DFT results

| compound | space group | case | method | remark | result |
|---|---|---|---|---|---|
| gaseous ZrCl(OEt) | - | name: chloro(ethoxo)zirconium | B2GP-PLYP-D3(BJ)//ωB97X-D3(BJ) | not checked against measurements; a ground state's spin is unsure | adiabatic ionization energy (AIE) 6.31 eV; vertical first electron affinity 0.85 eV; adiabatic electron affinity (EA_a) 1.04 eV |
| first intermediate in the aqueous cleavage of the Ge-O bond of Ge(OH)3-OGe(OH)3 (a cluster model of GeO2) by NH2OH (by its O) | - | 3 further explicit waters, etchant at 1 mol/L, associative path; at this point: adduct | B3LYP-D4/C-PCM | - | d(Ge–O) for the bond to the leaving group 1.799 angstrom |
| reactant complex of the gas-phase ligand exchange Ru(C2H5)Cp(CO)2 + AlCl3 → Ru(C2H5)Cl(CO)2 + AlCpCl2 | - | singlet state | r2SCAN-D4//ωB97X-D3(BJ) | not checked against measurements | enthalpy relative to the separated reactants at 298 K -52.0 kJ/mol |
| an isolated pair of neutral Co and Pb atoms | - | lowest electronic state found, positive if the Pb end is positive | scalar-relativistic r2SCAN | - | dipole moment at R = 0.8 Å -0.58 D; dipole moment at R = 0.9 Å 0.63 D; dipole moment at R = 1 Å 0.84 D; dipole moment at R = 1.1 Å -0.15 D; dipole moment at R = 1.2 Å -0.56 D; dipole moment at R = 1.3 Å -0.26 D |
| HfZrO4 | Pc | F on O's site next to interstitial H, polar orthorhombic phase, Hf and Zr in alternate (001) planes, charge 0, on the O site with 2 Zr at 2.04 to 2.16 Å and 1 Hf at 2.13 Å, atom: F with 2 Hf at 2.13 to 2.75 Å, 2 Zr at 2.15 to 2.52 Å and 6 O at 2.47 to 2.71 Å, part of the defect | HSE06 ΔSCF on r2SCAN geometries | such values missed their lab check, which had only other elements | F 1s BE shift referenced to the fluorine-on-oxygen defect with charge +1 -0.59 eV |
| Cl-covered Si(001)-2×1 | - | reaction AsH3(g) + Cl* → AsH2* + HCl(g) (exchange with a surface group; the two bonds swap partners) at a surface Ge atom next to Si, 2.36 nm² cell | r2SCAN+rVV10 | not checked against measurements; includes a rearrangement after desorption | maximum rise in energy from any state to a later one on the full reaction and desorption profile 0.82 eV |
| porous organosilicate glass (SiCOH) with two methyl groups to three Si (modelled as Si27C18O45H54) | - | one H2O molecule, at one cell's bottleneck, centred 2.4 Å from the nearest atom of the undisturbed glass, closest contact H to H 2.32 Å | r2SCAN on r2SCAN+rVV10 geometries | the same calculation in r2SCAN+rVV10 missed its lab check on average over such films; the glass is a bond-switching model; one of the path's saddles is unconfirmed, so the barrier may be too low; a lower path may be missing | activation energy for permeation, from the gas phase to the top of the easiest path through the glass -0.11 eV; diffusion barrier (highest point on the lowest-barrier path through the glass, relative to the lowest-energy site) 0.27 eV |
| short-circuited TiN(001)/BaTiO3(001)/TiN(001) heterostructure with BaTiO3 in the tetragonal P4mm phase | - | 17 cation planes thick, ending in TiO2, rock-salt TiN strained to fit the film, abrupt single-domain model | r2SCAN+rVV10 | the same calculation in HSE06 missed its lab check; the electrode is strained by up to 6.1%; carriers spilled into the film in r2SCAN+rVV10, so barriers and fields reflect a pinned band edge, not the interface | n-type Schottky barrier with polarisation pointing away from the interface -0.07 eV; electron Schottky barrier height with polarization pointing toward the interface -0.25 eV; φBp at the interface where P points from the electrode into the film 2.28 eV; EF − EV at the interface that the polarisation points towards 2.46 eV |
| aluminum nitride | - | aluminum antisite on the nitrogen site, charge +3, spin 1/2, about C1 symmetry, nucleus: N with 4 Al at 1.81 to 1.89 Å, 3.07 Å from the atom with the most spin | r2SCAN on HSE06 geometries | this charge is never the stable one; in a test radical the isotropic part was over 25% off the all-electron value | ¹⁴N isotropic hyperfine coupling constant 18.6 MHz; ¹⁴N dipolar HFCC A_dip (A∥ = A_iso + 2A_dip) 3.30 MHz |
| the aqueous reaction NH3 + Si(OH)2(SiH3)2 → Si(OH)2(NH2)(SiH3) + SiH4 | - | undissociated molecules at 1 mol/L in pure water, no explicit solvent | r2SCAN-D4/SMD//B3LYP-D4 | checked against only a few measurements | change in Gibbs energy on reaction at 25 °C -75.5 kJ/mol |
| aqueous Ge-Si scission with OH⁻ as the etching species (GeHF2-SiH3 cluster for SiGe) | - | microsolvated by 3 extra waters, 1 mol/L etchant, associative route | PBE0-D3(BJ)/SMD//B3LYP-D4 | this method missed its lab check; no saddle was found, so a constrained structure stands in for it; in ωB97M-V/SMD it lies below a neighboring minimum, so is no barrier from that side | Gibbs free energy of the first transition state (Ge-O bond formation) relative to the separated reactants at 25 °C 32.6 kJ/mol |
| transition state for diffusion of H into the stepped Mo(321) surface | - | the most weakly bound atom of an adsorbed layer of 14.4 H atoms/nm² (8 per cell), with the others left on the surface, between its most stable site up to 2.15 Å deep and that 2.15 to 4.3 Å deep | rev-vdW-DF2 | - | h_H above the clean-surface top atomic plane -3.28 angstrom; shortest H–Mo distance 1.77 angstrom; distance from H to its nearest H neighbor in the adlayer 3.72 angstrom; H Bader charge -0.47 e |